Calculated properties

Pb3Cd3S4Se2 (Cm), Al substituting for Cd (next to 4 S), 1 in 9 by WC (remark: doubtful: it includes the strain energy of another functional's geometry) -> energy of substitution -0.23 eV
CsMnBr3 (cesium manganese bromide) (#194) by DFT-r2SCAN (remark: not the ground state) -> bulk modulus K 15 GPa
PuOBr (plutonium oxybromide) (#129), (1 0 0) face, 10.1 Å slab by DFT-PBEsol -> magnetic moment 1.67 μB/atom
Ag2 As1 Se3(0 1 0) (#44), 18.0 Å slab by BLYP (remark: doubtful: it includes the strain energy of another functional's geometry) -> γ_surf 0.18 J/m2
Sc6O5 (C2/m) by DFT (LDA) -> density of states N(E) averaged over approximately E_F ± 0.4 eV 0.488 states/eV per atom
Hf2MnRh (Fm-3m), (110) surface, 9.0 Å film by DFT-PBEsol -> γ_surf 2.31 J/m2
Hf3 N1 Si1(1 1 0) (#63), 9.6 Å slab by optB88-vdW (remark: doubtful: it includes the strain energy of another functional's geometry) -> γ_surf 2.51 J/m2
PdCoO2 delafossite, lutetium substitutional on palladium (Lu_Pd), 1 out of 7 by optB88-vdW (remark: doubtful: it includes the strain energy of another functional's geometry) -> energy of substitution -4.26 eV
Ag1 Mg1 Rb1 Te2(1 0 0) (#119), 11.2 Å slab by DFT-PBEsol -> calculated E_g 0.85 eV
Ga1 Ru1 (#123), neutral gallium vacancy (V_Ga), 32-atom supercell at -1.5% equibiaxial strain parallel to (001), Ga-rich growth conditions by PET-MAD-S 1.6 (machine-learned potential) -> formation enthalpy 3.38 eV
Al3 Ge2 Sc2, (100) film, thickness: approx. 10 Å, indexing: ordered cell, substitution: In for outermost Al by DFT-HSE06 -> E_vac − E_F 4.07 eV
O4 Ti2 V1(1 0 0) (#43), 11.8 Å slab by DFT-PBEsol -> magnetic moment 0.20 μB/atom